Computed values

When SrPd3B [#74] is calculated with HSE06, the Debye temperature derived from elastic moduli is 268.4 K.
We ran WC on C4H7I2NS2 [#9] and found that its hole effective mass (harmonic mean over directions) is 3.823 m0.
When YSc2Si4 [#71] is calculated with PET-OMat-S (machine-learned potential), the G_VRH is 60.55 GPa, the VRH-averaged elastic modulus E is 150.6 GPa, the Hill-averaged Poisson ratio is 0.244, the longitudinal wave velocity of the polycrystalline aggregate is 6.910 km s⁻¹, the isotropic aggregate VS is 4.021 km s⁻¹ and the Debye temperature derived from elastic moduli is 502.7 K.
We ran SevenNet-0 (machine-learned potential) on CuPbF6 [#143] (remark: doubtful: it relaxed to a cell whose proportions differ from the given one's by over 8%) and found that its bulk modulus K is 18 GPa.